Simulation summary

Nb12IrAl3 (Pmmm)
functional: r2SCAN
permittivity at 633 nm (ε1): -6.5
permittivity at 633 nm (ε2): 33

BaRuIrSi2 (I-4m2)
functional: r2SCAN
permittivity at 633 nm (ε1): 3.7
permittivity at 633 nm (ε2): 12

ordered Zr$_{2}$Te$_{2.5}$Se$_{0.5}$ (C2/m)
functional: r2SCAN+rVV10
permittivity at 633 nm (ε1): -0.72
permittivity at 633 nm (ε2): 17

YTa$_{2}$N$_{4}$ (Cmcm)
functional: r2SCAN
permittivity at 633 nm (ε1): 7.5
permittivity at 633 nm (ε2): 6.1

La5Ag4Zn (P4/mmm)
functional: r2SCAN
permittivity at 633 nm (ε1): -4.2
permittivity at 633 nm (ε2): 14

Fe2Si (P4/mmm)
functional: r2SCAN
permittivity at 633 nm (ε1): 4.0
permittivity at 633 nm (ε2): 23

Ca$_{2}$Pd$_{3}$ (Immm)
functional: r2SCAN
permittivity at 633 nm (ε1): 2.1
permittivity at 633 nm (ε2): 12

L12 LuAl$_{3}$
functional: r2SCAN
permittivity at 633 nm (ε1): 6.9
permittivity at 633 nm (ε2): 35

Ba$_{3}$Ca$_{2}$Au$_{4}$Zn$_{2}$ (P$\bar{3}$m1)
functional: r2SCAN
permittivity at 633 nm (ε1): -11
permittivity at 633 nm (ε2): 11

La$_{3}$Ni$_{2}$Pd$_{2}$Si$_{4}$ (Immm)
functional: r2SCAN
permittivity at 633 nm (ε1): -1.2
permittivity at 633 nm (ε2): 11

Zr$_{2}$Cu$_{4}$Zn$_{5}$ (Fmmm)
functional: r2SCAN
permittivity at 633 nm (ε1): -7.8
permittivity at 633 nm (ε2): 25

ScHfPd$_{4}$ (C2/m)
functional: r2SCAN
permittivity at 633 nm (ε1): 3.1
permittivity at 633 nm (ε2): 9.8

Rh2ZnAl8 (C2/m)
functional: r2SCAN
permittivity at 633 nm (ε1): 2.0
permittivity at 633 nm (ε2): 32

Ta2NbMn (P4/mmm)
functional: r2SCAN
permittivity at 633 nm (ε1): 0.20
permittivity at 633 nm (ε2): 23

CrRh (Pmma)
functional: r2SCAN
permittivity at 633 nm (ε1): -7.1
permittivity at 633 nm (ε2): 29

Pd$_{3}$Te$_{2}$ (Cmcm)
functional: r2SCAN
permittivity at 633 nm (ε1): -10
permittivity at 633 nm (ε2): 12

Ca$_{2}$Pt$_{2}$Cd (Immm)
functional: r2SCAN
permittivity at 633 nm (ε1): 0.72
permittivity at 633 nm (ε2): 12

KEuPd4 (F-43m)
functional: r2SCAN
permittivity at 633 nm (ε1): -2.0
permittivity at 633 nm (ε2): 16

Fe$_{3}$Co$_{5}$ (R$\bar{3}$m)
functional: r2SCAN
permittivity at 633 nm (ε1): -2.4
permittivity at 633 nm (ε2): 17

WIr8 (I4/mmm)
functional: r2SCAN
permittivity at 633 nm (ε1): -7.5
permittivity at 633 nm (ε2): 49

Sr$_{3}$Ag$_{8}$Al$_{3}$ (C2/m)
functional: r2SCAN
permittivity at 633 nm (ε1): -10
permittivity at 633 nm (ε2): 13

Sc$_{6}$Mg$_{2}$CS (Fm$\bar{3}$m)
functional: r2SCAN
permittivity at 633 nm (ε1): 3.6
permittivity at 633 nm (ε2): 21

Mg$_{5}$InGa$_{2}$ (Imm2)
functional: r2SCAN
permittivity at 633 nm (ε1): -29
permittivity at 633 nm (ε2): 27

NiPtSi$_{2}$ (P4mm)
functional: r2SCAN
permittivity at 633 nm (ε1): 12
permittivity at 633 nm (ε2): 20